DFT results

| crystal | space group | system | method | remark | result |
|---|---|---|---|---|---|
| rhombohedral Ga4In3P7 | #160 | -1.5% equibiaxial strain in (0001) | GFN1-xTB (tight binding) | - | strain energy 4.733 meV per atom; average in-plane stress (tensile positive) -2.162 GPa |
| cubic Au3Si | #225 | - | TPSS | - | DOS within ~0.2 eV of E_F 0.182 states/eV per atom; average Fermi velocity 11.62 10⁵ m/s |
| orthorhombic ordered W0.25Mo0.75Se0.5Te1.5 | #44 | - | r2SCAN+rVV10 | doubtful: it includes the strain energy of another functional's geometry | formation enthalpy -0.33 eV/atom |
| KNbS3 | R3m | - | rSCAN | - | volume 23.8 A^3/atom |
| trigonal ordered Hf0.5Ti0.5SiC2 | #156 | +1.5% equibiaxial strain in (0001) | DFT (PBE) | - | cell parameter a 3.305 Å; c-axis lattice parameter 10.88 Å; volumetric mass density 5.331 g/cc; mean NN distance 1.971 Å; distance from silicon to the closest atom in its first coordination shell 1.904 Å; first-shell Si bond distance (max.) 1.995 Å |
| ZrGeSi4N8 | Pm | - | r2SCAN meta-GGA | - | harmonic average of the effective mass of holes over crystal directions 1.306 mₑ |
| rhombohedral RuBiO3 | #161 | -2.4% equibiaxial strain in (0001) | vdW-DF-cx | - | DOS within ~0.2 eV of E_F 0.755 states/eV per atom |
| orthorhombic WNb2CN2 | #46 | - | SevenNet-l3i5 (machine-learned potential) | - | formation enthalpy -0.58 eV/atom |